Calculated properties

Formula	Symmetry	Case	Functional	Remark	Result
WRu<sub>2</sub>Zn	P4/mmm	-	PET-OMat-S (machine-learned potential)	-	frequency of the lowest Γ-point optical mode (negative values denote imaginary frequencies) 90.58 cm-1
SrCaCdS3	C2/c	-	MACE-MPA-0+D3(BJ) (machine-learned potential)	-	frequency of the lowest Γ-point optical mode (negative values denote imaginary frequencies) 28.73 cm-1
Au<sub>2</sub>SnSb	R-3m	-	HSE06	-	frequency of the lowest Γ-point optical mode (negative values denote imaginary frequencies) 76.05 cm-1
MgAg<sub>2</sub>SiSe<sub>4</sub>	I-42m	+3% axial strain in the [001] direction	PBEsol	-	frequency of the lowest Γ-point optical mode (negative values denote imaginary frequencies) 36.32 cm-1
TaMoN<sub>2</sub>	Pmm2	-	PBEsol	-	frequency of the lowest Γ-point optical mode (negative values denote imaginary frequencies) 175.8 cm-1; λ<sub>ep</sub> 0.486; electronic mean free path at T = 300 K 6.333 nm
AgBrCl	P2<sub>1</sub>/m	-	r2SCAN+D3(BJ)	-	frequency of the lowest Γ-point optical mode (negative values denote imaginary frequencies) 29.69 cm-1
Ga<sub>5</sub>Sb<sub>3</sub>Se<sub>3</sub>	Pmm2	-	PET-MAD-S 1.6 (machine-learned potential)	-	frequency of the lowest Γ-point optical mode (negative values denote imaginary frequencies) 38.16 cm-1
Ga6P2As3Sb	P-4m2	+3% biaxial strain in the (001) plane, other dimensions held	SevenNet-0 (machine-learned potential)	-	frequency of the lowest Γ-point optical mode (negative values denote imaginary frequencies) 42.56 cm-1
CuAgZnGeS4	I-4	+1.12% shear strain between [110] and [001]	HSE06	-	frequency of the lowest Γ-point optical mode (negative values denote imaginary frequencies) 61.32 cm-1
CsRbH2I4	I422	-	PBEsol	-	frequency of the lowest Γ-point optical mode (negative values denote imaginary frequencies) 19.61 cm-1; average high-frequency dielectric constant 3.438; static refractive index n(0) averaged over directions 1.854; Δn (n<sub>e</sub> − n<sub>o</sub>) -0.266
GaAl2N3	P4/nmm	-	PBEsol	-	frequency of the lowest Γ-point optical mode (negative values denote imaginary frequencies) 148.8 cm-1; orientation-averaged phonon thermal conductivity at 300 K 19.84 W m-1 K-1; phonon thermal conductivity perpendicular to the c-axis at 300 K 22.70 W m-1 K-1; c-axis phonon thermal conductivity κ<sub>ph</sub> at T = 300 K 14.10 W m-1 K-1; average κ<sub>L</sub> at 300 K (isotopically pure) 19.93 W m-1 K-1
Ti<sub>2</sub>HfMoC<sub>4</sub>	P2/m	-	PBEsol	-	frequency of the lowest Γ-point optical mode (negative values denote imaginary frequencies) 153.9 cm-1; λ<sub>ep</sub> 0.734; electronic mean free path at T = 300 K 3.821 nm
ordered Mg<sub>0.5</sub>Cd<sub>0.5</sub>Se	P4/mmm	-	r2SCAN	-	frequency of the lowest Γ-point optical mode (negative values denote imaginary frequencies) 57.92 cm-1
SrAuCuGe<sub>2</sub>	I-4m2	-	HSE06	-	frequency of the lowest Γ-point optical mode (negative values denote imaginary frequencies) 40.45 cm-1
NaGeH	P2<sub>1</sub>/m	with the lattice vectors of NaSnH	r2SCAN	-	frequency of the lowest Γ-point optical mode (negative values denote imaginary frequencies) 60.71 cm-1
WPd<sub>4</sub>	R-3m	-	EAM (force field)	-	frequency of the lowest Γ-point optical mode (negative values denote imaginary frequencies) 39.60 cm-1
BaAuNiAs<sub>2</sub>	I-4m2	-	SevenNet-0 (machine-learned potential)	doubtful: it relaxed to a cell whose proportions differ from the given one's by over 8%	frequency of the lowest Γ-point optical mode (negative values denote imaginary frequencies) -48.40 cm-1
Pt4Pd6LiAu	I4/mmm	-	PBEsol	-	frequency of the lowest Γ-point optical mode (negative values denote imaginary frequencies) 58.16 cm-1
CaMn<sub>2</sub>Sb<sub>2</sub>	P2<sub>1</sub>/m	-	r2SCAN	doubtful: it relaxed to a cell whose proportions differ from the given one's by over 8%	frequency of the lowest Γ-point optical mode (negative values denote imaginary frequencies) 55.84 cm-1
LiAgB2S4	I-4	-	r2SCAN	-	frequency of the lowest Γ-point optical mode (negative values denote imaginary frequencies) 86.37 cm-1
Sc<sub>2</sub>Ni<sub>2</sub>Pb	Immm	-	HSE06	-	frequency of the lowest Γ-point optical mode (negative values denote imaginary frequencies) 61.75 cm-1
KCuC<sub>2</sub>	P4<sub>2</sub>/mmc	-	HSE06	-	frequency of the lowest Γ-point optical mode (negative values denote imaginary frequencies) 46.35 cm-1
stannite Cu2MnSnS4	I-42m	+1% biaxial strain in the (110) plane	PET-OMat-S (machine-learned potential)	-	frequency of the lowest Γ-point optical mode (negative values denote imaginary frequencies) 71.92 cm-1
NiPtAl<sub>2</sub>	P4/mmm	with the lattice vectors of RuPtAl<sub>2</sub>	r2SCAN	-	frequency of the lowest Γ-point optical mode (negative values denote imaginary frequencies) 106.3 cm-1